Within WC, Ni₂RhSc₃ (P4/mmm) is found to have a DOS within ~0.2 eV of EF of 0.597 states/eV per atom.

Within DFT-PBEsol, FeIn₂Cu₃S₆ (C2) (remark: not the ground state) is found to have a magnetic moment of 0.35 Bohr magnetons per atom.

SnInSrH (P3m1) was studied in GW (G0W0 from HSE06), where its theoretical minimum vertical band gap equals 1.303 eV.

AgPdRhHf (Pmmm) was studied in hybrid DFT (HSE06), where its lowest optical-branch frequency at the BZ center (negative for an imaginary mode) equals 99.22 cm⁻¹.

Within DFT (LDA), ordered Mg₀.₂Zn₀.₈Se₀.₂Te₀.₈ (Imm2) (+2.4% uniaxial strain along [001], other dimensions held) is found to have an energy difference ΔE with respect to the unstrained lattice of 3.495 meV/atom and a uniaxial stress (tension positive) of 1.708 GPa.

Within hybrid DFT (HSE06), Sr6As3ICl2 (C2/m) (remark: doubtful: it includes the strain energy of another functional's geometry) is found to have an excess enthalpy over a mechanical mixture of R-3m Sr₂AsCl and R-3m Sr₂AsI of 13.67 meV/atom.

Within r2SCAN+rVV10, CuAgBi2O4 (C2/m) (remark: doubtful) is found to have an orientationally averaged effective hole mass (harmonic average) of 2.361 m0.

CdCa₂O₃ (Immm) was studied in mBJ (remark: doubtful), where its orientationally averaged effective hole mass (harmonic average) equals 1.401 m0.

AlAuTa (P-62m) was studied in SevenNet-0 (machine-learned potential) (remark: without LO-TO splitting), where its highest phonon wavenumber at q = 0 (without LO–TO splitting) equals 299 cm⁻¹.

Within PET-MAD-S 1.6 (machine-learned potential), ordered AlP₀.₂₅As₀.₂₅Sb₀.₅ (R3m) (+1.2% shear strain between [1-100] and [11-20]) is found to have an energy difference ΔE with respect to the unstrained lattice of 0.317 meV/atom and a τ of 0.376 GPa.

TaKO₃ (R-3) was studied in DFT (r2SCAN), where its VRH shear modulus G equals 36.96 GPa, its Young's modulus (Voigt–Reuss–Hill average) equals 96.76 GPa, its energy difference ΔE with respect to the Pm-3m phase equals 53.54 meV/atom, its VRH Poisson's ratio equals 0.309 and its polycrystalline P-wave velocity equals 4.790 km/s. In experiments on TaKO3 (Pm-3m), the shear modulus is 124 GPa, the Young's modulus is 316 GPa and the Poisson's ratio is 0.27.

Within r2SCAN+rVV10, WVZr₄N₆ (C2/m) (remark: not the ground state) is found to have a heat of formation of -1.57 eV per atom.